Calculated properties

With LAK on r²SCAN geometries, we obtain for β-Ga2O3 (C2/m) with As on 1.67% of the Ga sites (6.3×10²⁰ cm⁻³) (periodic array of neutral dopants, site beside 6 O, at the undoped r2SCAN lattice, site symmetry m, no spin-orbit coupling) (remark: not checked against measurements; another form is close in energy, and other methods may prefer it) a change in energy on doping of the lowest level arising from the conduction band edge splitting of -1.633 eV, a lowest-sublevel spectral weight of the split conduction band minimum (CBM) of 12 %, a doping-induced energy shift of the second level from the bottom of the split CB edge manifold of 0.165 eV and a spectral weight carried by the second-lowest level arising from the conduction-band-edge splitting of 87 %.